[Ag(C$_{2}$H$_{2}$N$_{3}$)(H$_{2}$O)] in water, linear, singlet, ligand bound by 1 ring N; ligand, in any protonation state: 1,2,4-triazole by B3LYP-D4/C-PCM with no outer waters → O–H distance for the bond involving the most positive hydrogen atom 0.972 Å, zero-point vibrational energy (ZPVE) 191.7 kJ/mol, number of atoms directly bonded to the silver atom 2